First-principles data

Mg<sub>3</sub>Pb<sub>5</sub>S<sub>7</sub>Se in R3m, rhombohedral, (0001) in-plane biaxial strain of +1.6%, no out-of-plane cell relaxation by PBE0 → computed smallest direct gap 1.812 eV
pyrite-type PtP2 in Pa-3 by DFT (PBEsol) → density 9.247 g/cm³, mean distance to the nearest neighbour 2.254 Å, lattice constant a 5.694 Å, mean distance from the P site to its 4 nearest neighbours 2.338 Å; vs measured: density 9.238 g/cm³ (300 K), a = 5.69 Å (C2 (pyrite type), diffraction)